Calculated properties

| formula | symmetry | system | functional | remark | result |
|---|---|---|---|---|---|
| a-InGaZnO (In:Ga:Zn = 5:1:6) | - | Zn atom (with a share of the trapped electrons; neighbours O at 1.97, 2.04 and 2.05 Å; nearest metal In at 2.73 Å; 5.01 Å from the defect) at interstitial H (charge -1; as a hydroxyl; nearest metals Zn at 2.3 Å, In at 2.6 Å, In at 2.8 Å, Zn at 2.9 Å and In at 2.9 Å) | HSE06 on r²SCAN geometries | such values missed their lab check; a learned potential made the glass; it may ionize in a larger cell; metals trap two of the electrons, and in HSE06 such forms are almost never as stable as charge +1; the sign means little, as η is near 1 | quadrupole coupling C_Q of ⁶⁷Zn -10.4 MHz; field-gradient asymmetry η 0.91 |
| [ZnF4]²⁻(aq) | - | tetrahedral, spin multiplicity 1 | B3LYP-D4/C-PCM with 12 explicit outer waters | - | mean bond length from Zn to F 1.936 Å; number of hydrogen bonds donated to the outer waters 0.00; number of hydrogen bonds accepted from the outer waters 9 |
| SiOCH model surface of methylated a-SiO2 (2.8 Si-CH3/nm², 1.4 OH/nm²) | - | reaction O-H* + SiH4 → O-SiH3* + H2, 1.45 nm² surface unit cell | r²SCAN+rVV10 | this method missed its lab check on barriers; one patch of a glass that a learned potential made; the slab may have a lower form | activation barrier (from the adsorbed state) 1.61 eV; transition-state energy (relative to the separated reactants) 1.33 eV |
| As on the Si site at the coincidence interface between B20 CoSi(001) and Ti-terminated TiN(111) | - | substitution at the most open Si site, coverage one solute per 1.15 nm², 6 and 15 surface cells matched, relative rotation 0°, TiN strained 1.5% and -2.4% | DFT-r2SCAN | not checked against measurements; an idealized interface, with no sites tried inside the TiN; the host has moments that may be an artifact; the interface was relaxed in a higher electronic state | segregation energy from a substitutional site in bulk CoSi (negative if bound) -0.87 eV |
| clean Ru(0001) | - | tetrakis(dimethylamido)titanium adsorbed on a full inhibitor layer of acetylacetone (enol) (bound by Hacac → C5H7O2* + ½ H2; 2.5 per nm²), 1.57 nm² surface unit cell | rev-vdW-DF2//r²SCAN+rVV10 | not checked against measurements | molecular adsorption energy (negative if bound) -0.78 eV |
| intact O2 molecule in the interstitial space of amorphous In–Ga–Zn oxide (In/Ga/Zn = 1/1/2) | - | void-adjacent site, q = 0 geometry: triplet O2, no metal bond on one O, d(O–Zn) = 2.46 Å for the other, EF = E_CBM, referenced to gas-phase O2 | DFT-r2SCAN | a learned potential made the glass; not checked against measurements, and a related check on crystals missed; without dispersion; one site in one model | formation energy (charge 0) 0.32 eV; formation energy (charge -1) 0.18 eV; formation energy (charge -2) -0.03 eV |
| HBr-covered InP(110) (6.1 HBr/nm², initially bare) | - | surface unit cell of 1.47 nm² | r²SCAN+rVV10 | a rebuilt layer, which a real surface needn't reach; this method missed its lab check on level shifts | highest occupied level of the slab's upper half (relative to vacuum) -7.23 eV; lowest unoccupied level of the slab's upper half (relative to vacuum) -5.41 eV |
| Si3N4 (silicon nitride) | No. 176 | β-Si3N4-type lattice, equal triaxial tensile stresses | DFT-r2SCAN | - | lowest phonon frequency (over a small supercell's wavevectors without the translations, negative if imaginary, at 12% mean linear strain) 5.30 THz |
| CF3CFCH + F dissociation channel of the isolated CF3CF=CHF molecule | - | parent molecule: (Z)-1,2,3,3,3-pentafluoropropene | PBE0-D3(BJ)//ωB97X-D3(BJ) | not checked against measurements | bond dissociation energy at 0 K 5.16 eV |
| the transition state of the gas-phase ligand exchange Ir(acac)(CO)2 + SiH(CH3)3 → IrH(CO)2 + Si(CH3)3(OC(CH3)(CHC(CH3)(O))) | - | singlet path, step 2 of 2; acac: acetylacetonate | ωB97X-D3(BJ) | - | magnitude of the imaginary frequency 117 cm-1; Ir-Si distance (additional bond between the two reactants) 2.61 Å; Ir-Si Mayer bond order (additional bond between the two reactants) 0.53; total Hirshfeld charge on the first reactant's atoms 0.03 e |
| (2×1)-reconstructed Si(100) with one H on every dimer atom after H→Br exchange of 0.8 per nm² | - | surface unit cell of 1.18 nm² | rev-vdW-DF2//r²SCAN+rVV10 | r2SCAN+rVV10 missed its lab check on level shifts | shift of the vacuum level from the unmodified surface (against the potential deep in the slab) 0.19 eV |
| gallium antimonide-I | - | F substitutional on Sb, 1×10²⁰ cm⁻³ neutral defects, fluorine relaxed off-site into a vacancy–interstitial-like configuration | HSE06 (partly with r²SCAN force constants) + T-matrix and Boltzmann transport | the same calculation in r2SCAN missed its lab check; from a small supercell, whose images affect the defect strongly | lattice thermal conductivity at 300 K (with only the defect's mass change) 30.2 W/(m K); lattice thermal conductivity at 300 K (with only the defect's force-constant change) 12.2 W/(m K) |